Simulation summary

GGA-PBEsol gives orthorhombic ordered PtSi0.5Ge0.5 [Pmc21] a mean distance from Ge to its 8 nearest neighbours of 2.655 Å.